Calculated properties

When tetragonal cobalt palladium phosphide (CoPdP) (space group P4/nmm) (relaxed using the r2SCAN functional) is calculated with r²SCAN + Boltzmann transport with a constant relaxation time (remark: this method missed its lab check on Hall coefficients for a constant mean free path; the mean Hall coefficient's sign depends on the scattering that is assumed), the initial slope dρ_H/dB of the ordinary Hall resistivity for B ∥ a at 295 K (negative if electron-like) is 6.79 ×10⁻¹⁰ m³/C, the ordinary Hall resistivity per unit field ρ$_H$/B at 295 K for weak B along c (negative for electron-like conduction) is -2.63 ×10⁻¹⁰ m³/C and the ordinary ⟨R$_H$⟩ (295 K, B → 0, orientation average) is 3.65 ×10⁻¹⁰ m³/C.
When C14 SrMg$_2$ (space group P6$_3$/mmc) (relaxed using the r2SCAN functional) is calculated with r²SCAN + Boltzmann transport with a constant relaxation time (remark: this method missed its lab check on Hall coefficients for a constant mean free path), the initial slope dρ_H/dB of the ordinary Hall resistivity for B ∥ a at 295 K (negative if electron-like) is 8.83 ×10⁻¹⁰ m³/C, the ordinary Hall resistivity per unit field ρ$_H$/B at 295 K for weak B along c (negative for electron-like conduction) is 3.69 ×10⁻¹⁰ m³/C and the ordinary ⟨R$_H$⟩ (295 K, B → 0, orientation average) is 7.12 ×10⁻¹⁰ m³/C.
When cubic nickel copper antimonide (Ni$_2$CuSb) (space group Fm-3m) (relaxed using the r2SCAN functional) is calculated with LAK + Boltzmann transport with a constant relaxation time (remark: the same calculation in r2SCAN missed its lab check on Hall coefficients for a constant mean free path; the lattice has imaginary phonons at 295 K in one or more functionals), the ordinary Hall coefficient for ω$_{cτ}$ ≪ 1 at 295 K (R$_H$ < 0 for electrons) is 0.437 ×10⁻¹⁰ m³/C.
When rhombohedral Lu-Pd compound Lu$_3$Pd$_4$ (space group R-3) (relaxed using the r2SCAN functional) is calculated with PBEsol + Boltzmann transport with a constant relaxation time (remark: the same calculation in r2SCAN missed its lab check on Hall coefficients for a constant mean free path; the mean Hall coefficient's sign depends on the scattering that is assumed), the initial slope dρ_H/dB of the ordinary Hall resistivity for B ∥ a at 295 K (negative if electron-like) is -1.93 ×10⁻¹⁰ m³/C, the ordinary Hall resistivity per unit field ρ$_H$/B at 295 K for weak B along c (negative for electron-like conduction) is -1.10 ×10⁻¹⁰ m³/C and the ordinary ⟨R$_H$⟩ (295 K, B → 0, orientation average) is -1.66 ×10⁻¹⁰ m³/C.
We ran r²SCAN+SOC + Boltzmann transport with a constant relaxation time on tetragonal lutetium ruthenium silicide (LuRu$_2$Si$_2$) (space group I4/mmm) (relaxed using the r2SCAN functional) (remark: the same calculation in r2SCAN missed its lab check on Hall coefficients for a constant mean free path) and found that its initial slope dρ_H/dB of the ordinary Hall resistivity for B ∥ a at 295 K (negative if electron-like) is 2.11 ×10⁻¹⁰ m³/C, its ordinary Hall resistivity per unit field ρ$_H$/B at 295 K for weak B along c (negative for electron-like conduction) is 0.737 ×10⁻¹⁰ m³/C and its ordinary ⟨R$_H$⟩ (295 K, B → 0, orientation average) is 1.65 ×10⁻¹⁰ m³/C.
When thiospinel CuIr$_2$S$_4$ (space group Fd-3m) (relaxed using the r2SCAN functional) is calculated with LAK + Boltzmann transport with a constant relaxation time (remark: the same calculation in r2SCAN missed its lab check on Hall coefficients for a constant mean free path; the mean Hall coefficient's sign depends on the scattering that is assumed), the ordinary Hall coefficient for ω$_{cτ}$ ≪ 1 at 295 K (R$_H$ < 0 for electrons) is -0.424 ×10⁻¹⁰ m³/C.
When cubic Li-Pd-Al compound Li$_2$PdAl (space group F-43m) (relaxed using the r2SCAN functional) is calculated with r²SCAN + Boltzmann transport with a constant relaxation time (remark: this method missed its lab check on Hall coefficients for a constant mean free path; the mean Hall coefficient's sign depends on the scattering that is assumed), the ordinary Hall coefficient for ω$_{cτ}$ ≪ 1 at 295 K (R$_H$ < 0 for electrons) is 0.482 ×10⁻¹⁰ m³/C.
We ran r²SCAN+SOC + Boltzmann transport with a constant relaxation time on orthorhombic Ca-Pd-In compound CaPdIn$_4$ (space group Cmcm) (crystal structure from r2SCAN, cell edges a, c, b in order of increasing length) (remark: the same calculation in r2SCAN missed its lab check on Hall coefficients for a constant mean free path) and found that its initial slope dρ_H/dB of the ordinary Hall resistivity for B ∥ a at 295 K (negative if electron-like) is 0.018 ×10⁻¹⁰ m³/C, its low-field Hall coefficient R$_0$ for H ∥ b at T = 295 K is -0.003 ×10⁻¹⁰ m³/C, its ordinary Hall resistivity per unit field ρ$_H$/B at 295 K for weak B along c (negative for electron-like conduction) is 2.05 ×10⁻¹⁰ m³/C and its ordinary ⟨R$_H$⟩ (295 K, B → 0, orientation average) is 0.690 ×10⁻¹⁰ m³/C.
We ran r²SCAN+SOC + Boltzmann transport with a constant mean free path on Nb3Ni2Si (space group Fd-3m) (r2SCAN structure) (remark: the same calculation in r2SCAN missed its lab check; may not be converged) and found that its ordinary Hall coefficient for ω$_{cτ}$ ≪ 1 at 295 K (R$_H$ < 0 for electrons) is -6.47 ×10⁻¹⁰ m³/C.
We ran PBEsol + Boltzmann transport with a constant relaxation time on Pd2As (space group Cmc21) (r2SCAN structure, axes a < c < b) (remark: the same calculation in r2SCAN missed its lab check on Hall coefficients for a constant mean free path) and found that its initial slope dρ_H/dB of the ordinary Hall resistivity for B ∥ a at 295 K (negative if electron-like) is -10.9 ×10⁻¹⁰ m³/C, its low-field Hall coefficient R$_0$ for H ∥ b at T = 295 K is 1.23 ×10⁻¹⁰ m³/C, its ordinary Hall resistivity per unit field ρ$_H$/B at 295 K for weak B along c (negative for electron-like conduction) is 2.32 ×10⁻¹⁰ m³/C and its ordinary ⟨R$_H$⟩ (295 K, B → 0, orientation average) is -2.46 ×10⁻¹⁰ m³/C.
We ran HSE06 + Boltzmann transport with a constant mean free path on hexagonal Li-Zn-Sn compound Li$_3$Zn$_2$Sn$_4$ (space group P6$_3$/mmc) (relaxed using the r2SCAN functional) (remark: the same calculation in r2SCAN missed its lab check) and found that its initial slope dρ_H/dB of the ordinary Hall resistivity for B ∥ a at 295 K (negative if electron-like) is 11.7 ×10⁻¹⁰ m³/C, its ordinary Hall resistivity per unit field ρ$_H$/B at 295 K for weak B along c (negative for electron-like conduction) is 13.7 ×10⁻¹⁰ m³/C and its ordinary ⟨R$_H$⟩ (295 K, B → 0, orientation average) is 12.4 ×10⁻¹⁰ m³/C.
When LuAg4 (space group I4/m) (r2SCAN structure) is calculated with r²SCAN + Boltzmann transport with a constant relaxation time (remark: this method missed its lab check on Hall coefficients for a constant mean free path; a component's sign depends on the scattering that is assumed), the initial slope dρ_H/dB of the ordinary Hall resistivity for B ∥ a at 295 K (negative if electron-like) is 1.08 ×10⁻¹⁰ m³/C, the ordinary Hall resistivity per unit field ρ$_H$/B at 295 K for weak B along c (negative for electron-like conduction) is -1.09 ×10⁻¹⁰ m³/C and the ordinary ⟨R$_H$⟩ (295 K, B → 0, orientation average) is 0.359 ×10⁻¹⁰ m³/C.